Simulation summary

| crystal | system | functional | remark | result |
|---|---|---|---|---|
| SiH₃Cl adsorbed on O-precovered (17.0 nm⁻²) Si-terminated Mo₃Si(110) | 1.35 nm² cell | optB88-vdW//rev-vdW-DF2 | the same calculation in rev-vdW-DF2 missed its lab check on clean surfaces; the surface itself rearranges; the layer rearranges into a lower form than its reference; it may split as it lands; the search may have missed a lower arrangement of the layer; may include a further rebuilding of the surface | binding energy to the surface (negative if bound) -0.44 eV |
| zinc blende ZnTe | chlorine substitutional on tellurium paired with a phosphorus substitutional on tellurium, charge 0, Cs symmetry, local vibrational mode: the 2nd highest of 9 | r²SCAN | - | harmonic wavenumber 347 cm⁻¹; vibrational wavenumber in the harmonic approximation using a cell with 64 sites and a single k point 346 cm⁻¹ |
| hydroxylated α-Al₂O₃ (0001) facet with bridge-bonded OH at a surface concentration of 15.3/nm² | C atom (in C4H13AlN; bonded to 2 H, N and C) of the adsorbed product of the step O-H* + AlH3(NEtMe2) → O-AlH2(NEtMe2)* + H2, coverage 0.73 per nm² | HSE06 ΔSCF on r2SCAN+rVV10 geometries | not checked against measurements; the product may have lower forms | core-level C 1s binding-energy shift (relative to C bonded to 2 H, N and C in gaseous AlH3(NEtMe2)) -1.84 eV |
| the gas-phase dissociative ionization e⁻ + CrOCl4 → CrCl4 + O⁺ + 2 e⁻ | - | CCSD(T)//ωB97X-D3(BJ) | not checked against measurements; some of this molecule's thresholds have a large triples correction | minimum energy thermochemically required for the reaction at 0 K 15.84 eV |
| H-covered AlN(0001)-2×2 with N adatoms | reaction B(C2H5)3(g) + H* → B(C2H5)2* + C2H6(g) (exchange with a surface group; the molecule's C atom bonds to the surface group's H atom, and the rest of the molecule stays on the surface) at a surface N adatom, 1.00 nm² cell | rev-vdW-DF2//r2SCAN+rVV10 | not checked against measurements | energy of the separated products relative to the separated reactants -1.24 eV; relative energy of the adsorbed product state before desorption (separated reactants = 0) -1.54 eV; gaseous product desorption energy 0.30 eV |
| gas-phase formation of B(CH₃)(OCH₃)₂ and CH₄ from B(CH₃)₂(OCH₃) and CH₃OH by protonolysis | - | ωB97X-D3(BJ) | - | entropy of activation at 298 K and 1 bar (singlet pathway, from separated reactants) -176.2 J/(mol K); ΔE_ZPE (singlet TS minus separated reactants) -3.3 kJ mol⁻¹ |
| monoclinic Ga₂O₃ | cadmium substitutional on gallium, in its lowest form at each charge | HSE | not checked against measurements | E(+1/0) - E_VBM 0.56 eV; linear pressure coefficient of ε(+1/0) − E_VBM 9 meV/GPa; d[E_C − ε(+1/0)]/dP 38 meV/GPa |
| Si(111) with H termination away from the reaction site | reaction I* + H* → HI(g) (recombinative desorption) at two neighbouring top atoms (Ge-I and Ge-H), 1.15 nm² cell | HSE06-D3(BJ)//r2SCAN+rVV10 | not checked against measurements | energy change of reaction, final state = separated products 2.95 eV |